First-principles data

With DFT (LDA), we obtain for MoReTe₄ (P-6m2) (external pressure of 4 GPa) (remark: doubtful) an electronic density of states at the Fermi level N(EF) of 0.689 states/eV per atom. With DFT-PBEsol, we obtain for PtNiGe₂ (Pmn2₁) (+3% [001] uniaxial strain, lateral dimensions fixed) an electronic density of states at the Fermi level N(EF) of 0.383 states/eV per atom. Calculations on WReO₆ (P4/mmm) (external pressure of 3 GPa) with vdW-DF-cx yield an electronic density of states at the Fermi level N(EF) of 0.170 states/eV per atom. Calculations on PtAu₃Bi₂Sn₂ (P3m1) (external pressure of 2 GPa) with DFT-r2SCAN yield an electronic density of states at the Fermi level N(EF) of 0.407 states/eV per atom. Calculations on CdGeS₂ (I4/mcm) (biaxially strained by +3.6% in the (001) plane) with revTPSS yield an electronic density of states at the Fermi level N(EF) of 0.361 states/eV per atom. Calculations on ZnSiPBi (R3m) (external pressure of 2 GPa) with PBEsol+D3(BJ) (remark: doubtful: the k-mesh, or the interpolation on it, may be too coarse) yield an electronic density of states at the Fermi level N(EF) of 0.607 states/eV per atom and an average Fermi velocity of 5.261 10⁵ m/s. Calculations on PbRu2ZrO6 (P4/mmm) with DFT-r2SCAN (remark: doubtful) yield an electronic density of states at the Fermi level N(EF) of 0.392 states/eV per atom. Calculations on PdPtGeSi (Pm) with DFT-PBE yield an electronic density of states at the Fermi level N(EF) of 0.297 states/eV per atom. With DFT-PBE, we obtain for ZrHfCu₂ (Pmma) (in the ZrTiCu₂ lattice) an electronic density of states at the Fermi level N(EF) of 0.847 states/eV per atom. With optB88-vdW, we obtain for Li₂PdIn (F-43m) an electronic density of states at the Fermi level N(EF) of 0.379 states/eV per atom and an average Fermi velocity of 8.693 10⁵ m/s. With DFT-PBE, we obtain for MoWSb₂ (P-3m1) (remark: doubtful) an electronic density of states at the Fermi level N(EF) of 0.528 states/eV per atom and an average Fermi velocity of 3.757 10⁵ m/s. With DFT-PBEsol, we obtain for a 2D sheet of MgP₂TiS₆ (remark: not the ground state) an electronic density of states at the Fermi level N(EF) of 0.530 states/eV per atom, a spin polarisation of the electronic states near the Fermi level of 65.19 % and a maximum spin magnetic moment on a single atom of 0.989 μB.